* B₆PAs₃Sb₂ [P3m1]: r2SCAN meta-GGA lowest Γ-point phonon frequency excluding acoustic modes (imaginary reported as negative) 68.41 cm-1, lattice thermal conductivity at 300 K, averaged over x, y and z 231.1 W/(m·K), lattice thermal conductivity perpendicular to the c axis at 300 K 310.3 W/(m·K), isotopically pure lattice thermal conductivity κ_pure at 300 K, averaged over x, y and z 274.2 W/(m·K)
* Ba2Sb2O5 [P21/c]: DFT (PBEsol) lowest Γ-point phonon frequency excluding acoustic modes (imaginary reported as negative) 37.09 cm-1, mean electronic dielectric constant ε∞ 5.301, n∞ (orientational average) 2.302